Q: What does DFT (r2SCAN) give for Ce4Si3S12 (R3c)?
A: The other spins edge below the valence band top is 1.08 eV and the other spins edge above the conduction band bottom is 0.59 eV.

Q: What does DFT (r2SCAN) give for Al2ZnLa8 (Immm)?
A: The volume is 31.1 Å³/atom.

Q: What does r2SCAN+rVV10 give for BiTeO3I (P2_1/c)?
A: The elastic constant (C44) is 28.6 GPa, the elastic constant (C55) is 14.6 GPa, the elastic constant (C66) is 7.1 GPa, the elastic constant (C15) is 1.6 GPa, the elastic constant (C25) is -2.1 GPa and the elastic constant (C35) is -5.1 GPa.

Q: What does hybrid DFT (HSE06) give for NdAsS (Pnma) (remark: 4f levels left out)?
A: The calculated band gap is 0.00 eV.

Task: estimate the DFT (r2SCAN) result for InPtS (Pmn2_1).
Answer: energy of formation -0.58 eV/atom

Task: estimate the r2SCAN+rVV10 result for C14H22N8O12 (P-1).
Answer: electron density of states mass 6.6 m_e, effective density of conduction states at 300 K 4.2e+20 per cm³, distance to the next conduction band 0.14 eV, hole mass 45 m_e, hole density of states mass 14 m_e and effective density of valence states at 300 K 1.3e+21 per cm³

Q: What does DFT (r2SCAN) give for Ta2MnSrN4 (Cmcm) (remark: metallic, and in good metals electrons carry most of the heat)?
A: The bulk over shear modulus is 1.68, the longitudinal sound speed is 6.13 km/s, the transverse sound speed is 3.53 km/s, the mean sound speed is 3.92 km/s, the Debye temperature is 511 K and the minimum lattice thermal conductivity is 1.4 W/(m K).

Q: What does r2SCAN+U give for Li5Ni3Sn2O10 (P-1)?
A: The electron mass (at 17° from [11−1]) is 1.1 m_e, the electron mass (at 16° from [101]) is 2.7 m_e and the electron mass (at 31° from the normal to the ac plane) is 33 m_e.